Simulation summary

Q: What does MACE-MPA-0 (machine-learned potential) give for CoMo4Si in I422, #97?
A: The G_Hill is 89.84 GPa, the aggregate Young's modulus Y (VRH) is 243.0 GPa, the C11 is 379.0 GPa, the C12 is 205.1 GPa, the C13 is 218.3 GPa and the C33 is 440.4 GPa.

Task: estimate the HSE result for SnNbHf in Fmm2, #42.
Answer: theoretical energy band gap 0.0 eV

Task: estimate the r²SCAN result for AgRuW2 in Cmmm, #65.
Answer: electron-phonon resistivity at 300 K 19 micro-ohm cm

Q: What does HSE12s give for NbTaSc6O2 in Fm-3m, #225 (remark: without LO-TO splitting)?
A: The highest phonon wavenumber at q = 0 (without LO–TO splitting) is 393 cm⁻¹.

Q: What does r²SCAN give for Nb5TaAs2P4 in Imm2, #44?
A: The softest optical mode frequency at q = 0 (negative if unstable) is 63.40 cm⁻¹.

Q: What does r²SCAN give for NiLa2Ge3 in Pmm2, #25?
A: The volume per atom is 22 Å^3/atom.

Q: What does LAK give for Mg6Si2N in Fm-3m?
A: The electronic density of states near the Fermi level (within about 0.2 eV) is 0.415 states/eV per atom.

Task: estimate the r²SCAN result for CdZn2Ge3As6 in C2, #5.
Answer: cell length a 12.93 angstrom, lattice parameter b 5.683 angstrom, length of lattice vector c 8.129 angstrom, density 5.372 g/cc, mean distance to the closest neighbouring atom 2.454 angstrom and cell angle beta (conventional cell) 109.6 °

Q: What does GGA-PBEsol give for VRb2Cl3F in Immm, #71 (under uniaxial strain of +1.6% in the [001] direction) (remark: not the ground state; without LO-TO splitting)?
A: The highest phonon wavenumber at q = 0 (without LO–TO splitting) is 346 cm⁻¹.

Task: estimate the HSE result for ZrHfCSb in P6_3mc, #186 (remark: without LO-TO splitting).
Answer: highest phonon wavenumber at q = 0 (without LO–TO splitting) 568 cm⁻¹

Q: What does GGA-PBEsol give for HgSn4SeTe4 in R3m, #160?
A: The electronic density of states near the Fermi level (within about 0.2 eV) is 0.246 states/eV per atom.

Q: What does PET-MAD-S 1.6 (machine-learned potential) give for Ag2CuAu3 in C2/m, #12?
A: The volume per atom is 17 Å^3/atom.